SevenNet-0+D3(BJ) (machine-learned potential) run on TiAs2O6Cl2 (space group P-3) finished: lowest zone-centre optic mode frequency (negative when imaginary) = 69.45 cm⁻¹
MACE-MPA-0 (machine-learned potential) run on Hf2S (space group P63/mmc), +0.75% biaxial strain in the (0001) plane finished: lowest zone-centre optic mode frequency (negative when imaginary) = 61.61 cm⁻¹
CAM-B3LYP run on MnBeZn2O4 (space group I-42m), uniaxial [110] strain of -2.4% finished: lowest zone-centre optic mode frequency (negative when imaginary) = 158.9 cm⁻¹
r²SCAN run on NaCuSe (space group Cmcm), P = 8 GPa (remark: doubtful: two programs disagree under PBEsol) finished: lowest zone-centre optic mode frequency (negative when imaginary) = 49.23 cm⁻¹
r²SCAN run on Mg2Cd3S4Se (space group Imm2), +1.5% biaxial strain in the (001) plane finished: lowest zone-centre optic mode frequency (negative when imaginary) = 42.67 cm⁻¹, average ε∞ = 4.848, directionally averaged long-wavelength refractive index = 2.202
r²SCAN run on In2SnS (space group I-42d) finished: lowest zone-centre optic mode frequency (negative when imaginary) = 42.47 cm⁻¹, directionally averaged lattice thermal conductivity κL at 300 K = 4.258 W m⁻¹ K⁻¹, κph(300 K) perpendicular to the c axis = 4.362 W m⁻¹ K⁻¹, lattice contribution to the c-axis thermal conductivity at 300 K = 4.048 W m⁻¹ K⁻¹, Tr(κL)/3 at 300 K with zero isotopic mass variance = 4.292 W m⁻¹ K⁻¹
HSE run on FePt2Ni (space group P4/mmm) finished: lowest zone-centre optic mode frequency (negative when imaginary) = 103.8 cm⁻¹
r²SCAN run on Lu2Hf2O7 (space group C2/m) finished: lowest zone-centre optic mode frequency (negative when imaginary) = 58.70 cm⁻¹